With r²SCAN+rVV10, we obtain for monoclinic indium tantalum chloride (In2Ta3Cl9) (space group C2/m, #12) an average Bader volume per In atom of 30.4 Å3, an average Bader volume per Ta atom of 13.7 Å3 and an average Bader volume per Cl atom of 26.7 Å3.
With r²SCAN+rVV10, we obtain for triclinic C12H17N3O7 (space group P-1, #2) an average Bader volume per C atom of 8.5 Å3, an average Bader volume per H atom of 4.2 Å3, an average Bader volume per O atom of 17.8 Å3 and an average Bader volume per N atom of 12.4 Å3.
With r2SCAN meta-GGA, we obtain for hexagonal erbium silver silicide (ErAgSi) (space group P-62m, #189) an average Bader volume per Er atom of 16.0 Å3, an average Bader volume per Ag atom of 20.2 Å3 and an average Bader volume per Si atom of 22.0 Å3.
Calculations on monoclinic Sr-Ag-Al compound SrAg3Al3 (space group P2_1/m, #11) with r2SCAN meta-GGA yield an average Bader volume per Sr atom of 20.3 Å3, an average Bader volume per Ag atom of 25.9 Å3 and an average Bader volume per Al atom of 15.3 Å3.
With r²SCAN+rVV10, we obtain for monoclinic neodymium palladium scandium telluride (NdPdScTe3) (space group P2_1/m, #11) an average Bader volume per Nd atom of 20.8 Å3, an average Bader volume per Pd atom of 20.1 Å3, an average Bader volume per Sc atom of 11.6 Å3 and an average Bader volume per Te atom of 35.5 Å3.
Calculations on Sc2RhCuIn4 (space group Amm2) with r2SCAN meta-GGA yield an average Bader volume per Sc atom of 13.0 Å3, an average Bader volume per Rh atom of 23.2 Å3, an average Bader volume per Cu atom of 18.1 Å3 and an average Bader volume per In atom of 23.0 Å3.
With r2SCAN meta-GGA, we obtain for monoclinic KAuAt4O12 (space group C2, #5) an average Bader volume per K atom of 18.0 Å3, an average Bader volume per Au atom of 18.3 Å3, an average Bader volume per At atom of 15.9 Å3 and an average Bader volume per O atom of 14.2 Å3.
With r2SCAN meta-GGA, we obtain for Sc6Co2Te (space group Immm) an average Bader volume per Sc atom of 15.4 Å3, an average Bader volume per Co atom of 27.0 Å3 and an average Bader volume per Te atom of 38.4 Å3.
With r2SCAN meta-GGA, we obtain for tetragonal Ti-V-Al compound Ti2VAl (space group P4/mmm, #123) an average Bader volume per Ti atom of 12.9 Å3, an average Bader volume per V atom of 17.7 Å3 and an average Bader volume per Al atom of 20.2 Å3.
With r2SCAN meta-GGA, we obtain for trigonal CsTc(SO4)2 (space group P-3, #147) an average Bader volume per Cs atom of 36.1 Å3, an average Bader volume per Tc atom of 12.2 Å3, an average Bader volume per S atom of 3.6 Å3 and an average Bader volume per O atom of 15.3 Å3.
Calculations on rhombohedral ZnNiTi(PO4)3 (space group R3c, #161) with r²SCAN+U yield an average Bader volume per Zn atom of 10.0 Å3, an average Bader volume per Ni atom of 7.7 Å3, an average Bader volume per Ti atom of 6.8 Å3, an average Bader volume per P atom of 2.8 Å3 and an average Bader volume per O atom of 14.9 Å3.
Calculations on tetragonal strontium titanate (space group P4mm, #99) with r2SCAN meta-GGA yield an average Bader volume per Sr atom of 15.5 Å3, an average Bader volume per Ti atom of 6.7 Å3 and an average Bader volume per O atom of 12.5 Å3.
With r²SCAN+rVV10, we obtain for trigonal cesium silver aluminum chloride (CsAgAl2Cl8) (space group P-3, #147) an average Bader volume per Cs atom of 36.9 Å3, an average Bader volume per Ag atom of 19.4 Å3, an average Bader volume per Al atom of 4.5 Å3 and an average Bader volume per Cl atom of 32.2 Å3.
Calculations on tetragonal Pt-Fe-Al compound Pt2FeAl (space group P4/mmm, #123) with r2SCAN meta-GGA yield an average Bader volume per Pt atom of 20.6 Å3, an average Bader volume per Fe atom of 10.6 Å3 and an average Bader volume per Al atom of 4.6 Å3.
With r2SCAN meta-GGA, we obtain for CaCu2GaS4 (space group I-42m) an average Bader volume per Ca atom of 13.6 Å3, an average Bader volume per Cu atom of 14.0 Å3, an average Bader volume per Ga atom of 11.3 Å3 and an average Bader volume per S atom of 24.4 Å3.
With r²SCAN+U, we obtain for orthorhombic sodium titanium vanadium oxide (Na2TiVO5) (space group Cmc2_1, #36) an average Bader volume per Na atom of 8.2 Å3, an average Bader volume per Ti atom of 7.2 Å3, an average Bader volume per V atom of 7.6 Å3 and an average Bader volume per O atom of 14.9 Å3.
Calculations on rhombohedral Sc-Zn-Al compound Sc4Zn3Al (space group R-3m, #166) with r2SCAN meta-GGA yield an average Bader volume per Sc atom of 12.4 Å3, an average Bader volume per Zn atom of 24.4 Å3 and an average Bader volume per Al atom of 26.8 Å3.
Calculations on Pr2NiGa12 (space group P4/nbm) with r2SCAN meta-GGA yield an average Bader volume per Pr atom of 21.4 Å3, an average Bader volume per Ni atom of 14.5 Å3 and an average Bader volume per Ga atom of 18.5 Å3.
Calculations on monoclinic calcium cadmium bromide (CaCd2Br6) (space group C2/m, #12) with r²SCAN+rVV10 yield an average Bader volume per Ca atom of 13.4 Å3, an average Bader volume per Cd atom of 17.0 Å3 and an average Bader volume per Br atom of 36.6 Å3.
Calculations on DyAl2 (space group Fd-3m) with r2SCAN meta-GGA yield an average Bader volume per Dy atom of 18.4 Å3 and an average Bader volume per Al atom of 20.8 Å3.
Calculations on orthorhombic Zr-Ti-Ni compound Zr2TiNi2 (space group Immm, #71) with r2SCAN meta-GGA yield an average Bader volume per Zr atom of 16.3 Å3, an average Bader volume per Ti atom of 13.3 Å3 and an average Bader volume per Ni atom of 19.0 Å3.
With r²SCAN+rVV10, we obtain for triclinic C14H10BrNO2 (space group P-1, #2) an average Bader volume per C atom of 9.9 Å3, an average Bader volume per H atom of 6.2 Å3, an average Bader volume per O atom of 16.0 Å3, an average Bader volume per N atom of 11.3 Å3 and an average Bader volume per Br atom of 33.2 Å3.
With r2SCAN meta-GGA, we obtain for tetragonal Mn-Pd-Au compound Mn3Pd2Au (space group P4/mmm, #123) an average Bader volume per Mn atom of 11.6 Å3, an average Bader volume per Pd atom of 18.2 Å3 and an average Bader volume per Au atom of 20.4 Å3.
With r2SCAN meta-GGA, we obtain for monoclinic rhodium palladium germanide (Rh3PdGe4) (space group Pm, #6) an average Bader volume per Rh atom of 16.6 Å3, an average Bader volume per Pd atom of 16.8 Å3 and an average Bader volume per Ge atom of 14.0 Å3.